Calculated properties

compound; system; theory; remark; result
dissociation of adsorbed CH₃CH₂I into adsorbed CH₃CHI and H on CO-precovered Mo(110) (10.7 CO per nm²); 1.12 nm² of surface per periodic cell; rev-vdW-DF2; this method missed its lab check on clean surfaces' barriers; "forward activation barrier from the adsorbed reactant 1.52 eV; E_a,app (from the gas-phase reactant) 1.08 eV"
MoO2Cl2 adsorbed on GaAs(100)-(2×2), ending in As dimers with one H each; coverage 0.78 per nm², intact; rev-vdW-DF2//r2SCAN+rVV10; not checked against measurements; adsorbate binding energy E_b (more negative = stronger binding) -0.66 eV
platinum adatom on free-standing single-layer 1T-HfSe₂; -; dielectric-dependent range-separated hybrid r2SCAN; such values missed their lab check; "acceptor level (0/-) above E_v 1.69 eV; acceptor level (0/-) below E_c 0.36 eV; (0/-1) transition level referenced to vacuum -4.80 eV"
Cu(100), with half a layer of Cl in fourfold hollows (c(2×2)); recoil ejection of CuCl from the surface, CuCl incl. shared ligands, outward surface-normal recoil of 6.222 eV (one trajectory), 8 Cu-Cu, 1 Cu-Cl, 3 Cl-Cu surface bonds, Cu 1.66 Å below the top atom, 1.01 nm² cell, 0 K; r2SCAN molecular dynamics; -; "restoring force on the CuCl group at t = 134.57 fs 0.93 eV/Å; restoring force on the CuCl group at t = 162.53 fs 0.92 eV/Å; restoring force on the CuCl group at t = 194.78 fs 1.24 eV/Å; restoring force on the CuCl group at t = 236.71 fs 0.74 eV/Å; restoring force on the CuCl group at t = 294.49 fs 0.22 eV/Å"
Cl/4H-SiC(112̄0) at 18.6 Cl per nm², starting from the bare surface; reaction HCl(g) → Cl(surface) + 1/2 H2(g), simulation cell with a 1.07 nm² cross-section parallel to the surface; HSE06//r2SCAN+rVV10; "r2SCAN+rVV10 missed its lab check on metals; a rebuilt layer, which a real surface needn't reach"; avg. reaction energy, zero to current coverage -0.35 eV
MoF6 adsorbed on hydroxylated wurtzite ZnO(10-10), with 3.0 terminal OH, 3.0 bridging OH and 3.0 H2O per nm²; coverage 0.75 per nm², intact; r2SCAN+rVV10; "at best metastable, as a reacted form is lower in r2SCAN+rVV10; a bond of the surface opens"; "net atoms-in-molecules (Bader) charge on the adsorbate -0.76 e; vacuum level shift ΔE_vac due to adsorption 1.25 eV"
amorphous In-Ga-Zn-O (In:Ga:Zn = 4:1:1); "In atom (bonded to 6 O; 3.97 Å from the defect) at an O vacancy holding one H (charge +1; as H on metal; the missing O was bonded to 2 In and 1 Ga; nearest metals Ga at 1.7 Å, In at 2.4 Å, In at 2.6 Å, In at 3.3 Å and In at 3.6 Å)"; HSE06 on r2SCAN geometries; "such values missed their lab check, which had only other elements; a learned potential made the glass"; ¹¹⁵In C_Q 295 MHz
O vacancy near the interface of m-HfO₂(001) on a-SiO₂; 0.5 Å into the monoclinic HfO2 from interface 2, total charge 0, reaction: the O vacancy + H2 → 2 H on its cations; r2SCAN+rVV10; "one path at one site in one model; not checked against measurements"; "apparent activation energy relative to the separated neutral site and gas-phase H₂ 1.34 eV; final-state energy relative to the isolated neutral site and gas-phase H₂ -1.17 eV"